[PBEsol on r2SCAN+rVV10 geometries] W(Hf) substitutional point defect at the 180° domain wall with (010) wall plane in FE orthorhombic Pca2_1 HfO2, tetragonal mode preserved across the wall, polar layers in registry, charge state +2, defect at (0, 0, 0) in the nonpolar parent cell, one defect per 53 Å² of wall (remark: not checked against measurements; uncorrected for its images' field, which can attract the wall): binding energy to the wall (positive if they attract) = 0.577 eV, size of its energy difference between the two domains = 0.001 eV
[r2SCAN on r2SCAN+rVV10 geometries] H⁺ attached to O at the 180° (100) DW in polar o-phase Hf0.5Zr0.5O2 (Pca2_1), unchanged tetragonal pattern, no offset of the polar layers, alternating (001) cation layers, defect of charge +1 at (0.25, 0.75, 0.25) in the nonpolar parent's unit cell, 3-coordinated O site, one defect per 51 Å² of domain wall (remark: not checked against measurements; the fixed cell favours places midway through a step; uncorrected for its images' field, which can attract the wall): binding energy to the wall (positive if they attract) = 0.071 eV
[r2SCAN+rVV10] B in place of Al paired with O in place of N at the 180° domain wall on (10-10) in wurtzite AlN, the zigzag inversion boundary IDB*, charge +1, defect at (0.333, 0.667, 0) and (-0.333, 0.333, 0) of the non-polar parent's cell, one defect per 93 Å² of wall (remark: not checked against measurements; uncorrected for its images' field, which can attract the wall): binding energy to the wall (positive if they attract) = 0.351 eV, size of its energy difference between the two domains = 0.000 eV
[PBEsol on r2SCAN+rVV10 geometries] B_Ga–Sc_Ga defect pair at the (10-10) 180° domain wall in wurtzite GaN, zigzag inversion domain boundary IDB*, charge state 0, defect at fractional coordinates (0.333, 0.667, 0) and (-0.667, -0.333, 0) of the non-polar parent cell, one defect per 99 Å² of wall (remark: not checked against measurements): binding energy to the wall (positive if they attract) = 0.249 eV, size of its energy difference between the two domains = 0.000 eV
[r2SCAN on r2SCAN+rVV10 geometries] a vacancy of O at the 180° domain wall on (010) in polar orthorhombic (Pca21) ZrO2, with the tetragonal pattern reversed and the polar layers in register, which is locally Pbca, charge 0, defect at (0.25, 0.75, 0.25) of the non-polar parent's cell, 3-fold O site, one defect per 54 Å² of wall (remark: not checked against measurements): binding energy to the wall (positive if they attract) = 0.015 eV, size of its energy difference between the two domains = 0.001 eV
[LDA on r2SCAN+rVV10 geometries] Ge(Zr) substitutional point defect at the 180° domain wall with (010) wall plane in FE orthorhombic Pca2_1 ZrO2, tetragonal mode preserved across the wall, polar layers in registry, charge state 0, defect at (0, 0, 0) in the nonpolar parent cell, one defect per 54 Å² of wall (remark: not checked against measurements; the wall slides freely from some places): binding energy to the wall (positive if they attract) = 0.639 eV
[PBEsol on r2SCAN+rVV10 geometries] Sc-for-Al substitution at the (10-10) 180° domain wall of wurtzite-structure AlN, zigzag inversion domain boundary IDB*, +4% biaxial strain in the basal plane, charge state 0, one defect per 94 Å² of wall area (remark: not checked against measurements): binding energy to the wall (positive if they attract) = 0.161 eV, size of its energy difference between the two domains = 0.000 eV
[r2SCAN+rVV10] Gd in place of Al at the 180° domain wall on (21-30) in wurtzite AlN, an IDB* with a kink every 2½ cells, whose step moves those kinks, charge 0, one defect per 82 Å² of wall (remark: not checked against measurements; a deeper place may be missing): binding energy to the wall (positive if they attract) = 0.058 eV
[r2SCAN+rVV10] Nb_Ti substitutional defect at the 180° DW on (100) in tetragonal PbTiO3, SrTiO3-clamped a and b axes, net charge +1 on the defect, crystal coordinates (0.5, 0.5, 0.5) in the non-polar parent cell, defect density on the wall 1 per 145 Å² (remark: not checked against measurements; uncorrected for its images' field, which can attract the wall): binding energy to the wall (positive if they attract) = 0.034 eV, size of its energy difference between the two domains = 0.000 eV
[r2SCAN+rVV10] Mg in place of Al at the 180° domain wall on (10-10) in wurtzite AlN, the zigzag inversion boundary IDB*, at -2% biaxial strain across the polar axis, charge -1, one defect per 92 Å² of wall (remark: not checked against measurements; a deeper place may be missing; uncorrected for its images' field, which can attract the wall): binding energy to the wall (positive if they attract) = 0.052 eV
[PBEsol on r2SCAN+rVV10 geometries] Al substituting for Zr paired with an O vacancy at the 180° domain wall on (010) in polar orthorhombic (Pca2₁) ZrO2, Pbca-like DW, reversed tetragonal mode, in-register polar layers, q = +1, pair at nonpolar parent positions (0, 0, 0) and (0.25, -0.25, 0.25), O site (CN = 3), A_DW = 54 Å² per pair (remark: not checked against measurements; uncorrected for its images' field, which can attract the wall): binding energy to the wall (positive if they attract) = -0.003 eV, size of its energy difference between the two domains = 0.001 eV
[r2SCAN on r2SCAN+rVV10 geometries] Ta in place of Hf at the 180° domain wall on (100) in polar orthorhombic (Pca21) Hf0.5Zr0.5O2, with the tetragonal pattern reversed and the polar layers in register, cations ordered in planes that alternate along c, charge +1, defect at (0, 0, 0) of the non-polar parent's cell, one defect per 51 Å² of wall (remark: not checked against measurements; uncorrected for its images' field, which can attract the wall): binding energy to the wall (positive if they attract) = 0.082 eV, size of its energy difference between the two domains = 0.004 eV